Simulation summary

wurtzite MgO in P63mc, (10-10) surface, 11.5 Å film by HSE06@PBE → conduction band minimum below the vacuum level 2.37 eV; vs experimental value: MgO (Fm-3m): electron affinity = 0.85 eV
β-TeO2 in Pbca, sheet, 1 layer by revPBE+D3(BJ) → conduction band minimum below the vacuum level 3.27 eV
(100)-oriented CsScF4 surface in I-4m2, 16.2 Å film by DFT-PBE → conduction band minimum below the vacuum level 2.32 eV
SnPtS2Se2 in P2/m, 2D form, 1 layer by rev-vdW-DF2 → conduction band minimum below the vacuum level 4.97 eV
HfSSe in P3m1, sheet, 5 layers by HSE06@PBE (remark: doubtful) → conduction band minimum below the vacuum level 4.70 eV
HfSe2, 2D form by DFT-PBEsol → conduction band minimum below the vacuum level 5.04 eV
(110)-oriented zinc-blende GaN surface in F-43m, 7.9 Å film by DFT (r2SCAN) → conduction band minimum below the vacuum level 4.00 eV; vs experimental value: GaN (P63mc): electron affinity = 4.11 eV
SiGe in P-6m2, (11-20) surface, 11.7 Å film, hydrogen-capped by PBEsol0 → conduction band minimum below the vacuum level 2.89 eV